r²SCAN+rVV10 predicts that PbS(110) (Fm-3m) on top of B6As(10-11) (R-3m) has a separation work of 1.76 J m⁻², a shortest interatomic distance across the interface of 1.87 angstrom and an interfacial dipole shift of -1.49 eV. r²SCAN+rVV10 predicts that Al(110) (Fm-3m) on top of Ag3AsS3(11-20) (R3c) (remark: this method failed a lab check: work of separation) has a separation work of 1.24 J m⁻².